Simulation summary

Task: estimate the RPBE at r2SCAN's lattice result for the H<sub>i</sub>–Al<sub>Si</sub> center in diamond cubic elemental silicon (charge 0, Cs symmetry, local vibrational mode: the highest of 2, mainly a stretch of Si-H) (remark: rough, as the stretch pulls hard on its neighbours).
Answer: harmonic wavenumber (64-site cell, one k-point) 2038 cm-1

Task: estimate the DFT-PBEsol result for the band of the antisymmetric C-H stretch of CH3 bonded to C (the higher in wavenumber of 2 such; 2 modes per cell) at the reacting site after the step O-H* + Hf(MeCp)2Me(OMe) → O-Hf(MeCp)2(OMe)* + CH4 on α-cristobalite SiO<sub>2</sub>(101) surface with 4.9 single silanol groups per nm² (1.6 nm² per periodic cell) (remark: such values missed their lab check in r2SCAN+rVV10; the product may have lower forms).
Answer: harmonic wavenumber (intensity-weighted mean) 3050 cm-1